reaction Al(C2H5)(acac)* → Al(acac)* + C2H5* on Al-terminated NiAl(100), acac: acetylacetonate
functional: r²SCAN+rVV10//rev-vdW-DF2
remark: the same calculation in rev-vdW-DF2 missed its lab check; the barrier may be far too high, as the top wasn't joined to the reactant; no saddle, as the path falls straight to the products
energy barrier of the proposed pathway from the adsorbed reactant: 1.22 eV

reaction Al(acac)Cl2* → Al(acac)Cl* + Cl* on Al/Cu-terminated θ-CuAl2(101), acac: acetylacetonate
functional: rev-vdW-DF2
remark: this method missed its lab check; no saddle, as the path falls straight to the products; the top lies below the separated reactants or products
energy barrier of the proposed pathway from the adsorbed reactant: -0.01 eV
highest energy on the proposed pathway, relative to the vapour-phase reactant: -1.11 eV

the reaction SiH3N(CH3)2* → N(CH3)2* + SiH3* on Si-terminated C54-TiSi2(111) precovered with 8.8 CH3 per nm², 1.36 nm² cell
functional: rev-vdW-DF2
remark: this method missed its lab check on clean surfaces' barriers; the surface itself rearranges; an adsorbed state may be short-lived; it may split as it lands; the barrier may be far too high, as the path may not begin at the reactant's lowest pose; the layer rearranges into a higher form than its reference, and a lower one may exist; may include a further rebuilding of the surface; the barrier may be far too high, as the top wasn't joined to the reactant; no saddle, as the path falls straight to the products
energy barrier of the proposed pathway from the adsorbed reactant: 2.13 eV

reaction AlH2(dmap)* → AlH(dmap)* + H* on Ni(111), dmap: 1-dimethylamino-2-propoxide
functional: RPBE//rev-vdW-DF2
remark: no saddle, as the path falls straight to the products; further bonds break past the saddle; the top lies below the separated reactants or products
energy barrier of the proposed pathway from the adsorbed reactant: -0.29 eV
highest energy on the proposed pathway, relative to the vapour-phase reactant: -1.00 eV

the reaction Al(CH3CH(CH2)CH3)3* → Al(CH3CH(CH2)CH3)2* + CH3CH(CH2)CH3* on Al/Sc-terminated Al3Sc(111) precovered with 10.3 Sc per nm², 2.03 nm² cell
functional: optB88-vdW//rev-vdW-DF2
remark: the same calculation in rev-vdW-DF2 missed its lab check on clean surfaces' barriers; the surface itself rearranges; no saddle was found on the path
energy barrier of the proposed pathway from the adsorbed reactant: 0.31 eV
highest energy on the proposed pathway, relative to the vapour-phase reactant: -2.97 eV
E_top − E_top(clean surface) for the proposed reaction path, both vs. gas phase: -1.58 eV

the reaction SiH3N(CH3)2* → SiH2N(CH3)2* + H* on Si-terminated TaSi2(10-12) precovered with 3.9 N(CH3)2 per nm², 1.53 nm² cell
functional: optB88-vdW//rev-vdW-DF2
remark: the same calculation in rev-vdW-DF2 missed its lab check on clean surfaces' barriers; an adsorbed state may be short-lived; it may split as it lands; the layer rearranges into a higher form than its reference, and a lower one may exist; no saddle, as the path falls straight to the products
energy barrier of the proposed pathway from the adsorbed reactant: 0.21 eV

decomposition of adsorbed RhCl(PF3)2 to adsorbed RhCl(PF3) and adsorbed PF3 on Rh(111) with 15.9 preadsorbed Zn atoms per nm², surface cell area 1.57 nm²
functional: RPBE//rev-vdW-DF2
remark: it may split as it lands; no saddle was found on the path
energy barrier of the proposed pathway from the adsorbed reactant: 0.99 eV

the reaction Zr(cyclo[CCHCHCHCH])(CH3)2(Cp)* → Zr(CH3)2(Cp)* + cyclo[CCHCHCHCH]* on Al-terminated D023-ZrAl3(110)
functional: rev-vdW-DF2
remark: this method missed its lab check; no saddle was found on the path
energy barrier of the proposed pathway from the adsorbed reactant: 0.17 eV